| Formula | Symmetry | Case | Functional | Result |
|---|---|---|---|---|
| ZrTi4Nb3N8 | R3m | at 5 GPa | DFT-PBEsol | electronic DOS in a window of about ±0.4 eV centered on the Fermi energy 0.399 states/eV per atom |
| PtNi3Al4 | P4/mmm | +0.8% biaxial strain in the (001) plane | DFT (LDA) | average volume per atom 12.0 Å^3/atom |